Q: What does r2SCAN+rVV10 give for the trigonal Hf2N4Ti3(10-12) surface (P-3m1)?
A: The surface energy is 2.37 J/m².

Q: What does r2SCAN+rVV10 give for the monoclinic titanium triselenide(100) surface (P21/m)?
A: The surface energy is 0.31 J/m².

Q: What does GGA-PBEsol give for the tetragonal CaGa2Pt4(311) surface (P42/mnm)?
A: The surface energy is 1.53 J/m².

Q: What does r²SCAN give for the (111) surface of Nb15AgB16 (Cmm2)?
A: The surface energy is 3.12 J/m².

Q: What does GGA-PBEsol give for the (10-11) surface of MgNi3Rh3P4 (P-6m2) (no spin)?
A: The surface energy is 1.42 J/m².

Q: What does r2SCAN+rVV10 give for the monoclinic HgSe2Te(100) surface (C2/m)?
A: The surface energy is 0.27 J/m².

Task: estimate the r²SCAN result for the hexagonal AlSc2(11-20) surface (P63/mmc).
Answer: surface energy 1.28 J/m²

Task: estimate the r²SCAN result for the xenotime-type lutetium orthoarsenate(100) surface.
Answer: surface energy 0.74 J/m²

Q: What does r²SCAN give for the triclinic In4O12Sn3(10-4) surface (P-1)?
A: The surface energy is 1.04 J/m².

Task: estimate the r²SCAN result for the hexagonal GeHf2P(20-21) surface (P63/mmc).
Answer: surface energy 1.53 J/m²

Task: estimate the r2SCAN+rVV10 result for the orthorhombic SiTa4Te4(010) surface (Pbam).
Answer: surface energy 0.15 J/m²

Task: estimate the r²SCAN result for the (112) surface of Cu2InO4 (I41/a) (remark: may be polar).
Answer: surface energy 1.43 J/m²